{"compound": "conversion of surface-bound AlH(N(CH3)2) to surface-bound Al(N(CH3)2) plus one H adatom on the aluminum/ruthenium-terminated (110) face of RuAl", "method": "harmonic transition-state theory on rev-vdW-DF2", "remark": "this method missed its lab check on barriers", "log10 k_fwd (s⁻¹) at 200 °C": 11.9, "log10 k_fwd (s⁻¹) at 300 °C": 12.2, "log10 k_fwd (s⁻¹) at 400 °C": 12.4}
{"compound": "reaction MoCp2* + H* → Mo(Cp)* + CpH* on Si-terminated Mo5Si3(110)", "method": "harmonic transition-state theory on optB88-vdW//rev-vdW-DF2", "remark": "the same calculation in rev-vdW-DF2 missed its lab check on barriers; the saddle is only one stage's, and another may be higher; the barrier may be far too high, as the path may not begin at the reactant's lowest pose; DFT didn't follow the whole path; the saddle is mainly another motion than the bond's breaking", "log10 of the site-normalized forward rate constant in s⁻¹ at unit coverages, 200 °C": -9.5, "log10 of the site-normalized forward rate constant in s⁻¹ at unit coverages, 300 °C": -5.6, "log10 of the site-normalized forward rate constant in s⁻¹ at unit coverages, 400 °C": -2.9, "log10 of the backward rate constant in site⁻¹ s⁻¹ at 300 °C and unit coverages": -11.3}